| Formula | Symmetry | Method | Remark | Result | experiment |
|---|---|---|---|---|---|
| TiO2 | C2/c | SCAN | - | formation energy per atom -3.2 eV atom⁻¹ | TiO2 (rutile, P42/mnm): formation enthalpy -944 kJ/mol (298 K) |
| CrMgO6P | C2/m | r2SCAN+U | - | largest atomic magnetic moment 2.38 μB; magnetization 0.00 T; energy of the lowest non-ferromagnetic order relative to the ferromagnetic state -8 meV per magnetic atom | - |
| tin ruthenium selenide (SnRu2Se4) | P1 | r2SCAN+rVV10 | - | ρ_calc 7.78 g cm⁻³; energy relative to competing phases 80 meV atom⁻¹; atomisation energy per atom 4.37 eV atom⁻¹; DOS at the Fermi level 0.09 per eV per atom | - |
| S5SiSr2Zn | P21/c | r2SCAN+rVV10 | - | volume 24 Å^3/atom | - |
| NbVS3 | P6322 | r2SCAN+rVV10 | - | ρ_calc 4.70 g cm⁻³; energy relative to competing phases 21 meV atom⁻¹; atomisation energy per atom 5.54 eV atom⁻¹; DOS at the Fermi level 0.03 per eV per atom | - |
| SSb2Te2 | R-3m | G₀W₀@HSE06 with spin-orbit coupling | - | E_inv (G0W0, negative for inverted bands) 0.14 eV; G₀W₀ margin of the topological class 0.14 eV | - |
| Nb5V2N8 | Cmcm | r²SCAN | the magnetic order is undecided | net magnetization 0.2 μB per atom | - |
| hexagonal MnNiGe | P63/mmc | r²SCAN | - | energy lowering from the most stable collinear to a spiral spin structure 0.0 meV per magnetic atom; spin-spiral rotation angle per unit length 0 ° per nm; canting angle from collinear alignment of the spin spiral's closest spins that rotate relative to each other 0.00 degrees; relative reduction in the energy cost of a spin twist due to competing magnetic couplings 35 % | - |